Q: What does r2SCAN meta-GGA give for AlIrOs3Si3 (space group R-3m)?
A: The D_calc is 14.15 g/cm3, the formation energy ΔEcp relative to the most competing phases is 80 meV/atom, the cohesive energy is 6.60 eV per atom and the DOS at EF is 0.12 per eV per atom.

Q: What does r²SCAN+rVV10 give for K6ZnAs2Te (space group R-3m)?
A: The D_calc is 2.51 g/cm3, the formation energy ΔEcp relative to the most competing phases is 1 meV/atom and the cohesive energy is 2.35 eV per atom.

Task: estimate the r²SCAN+rVV10 result for Mg19OsS20 (space group R-3m).
Answer: D_calc 3.10 g/cm3, formation energy ΔEcp relative to the most competing phases 55 meV/atom and cohesive energy 4.19 eV per atom

Task: estimate the r2SCAN meta-GGA result for Hf3Sr2Te2 (space group I4/mmm).
Answer: D_calc 7.72 g/cm3, formation energy ΔEcp relative to the most competing phases 246 meV/atom, cohesive energy 4.81 eV per atom and DOS at EF 0.64 per eV per atom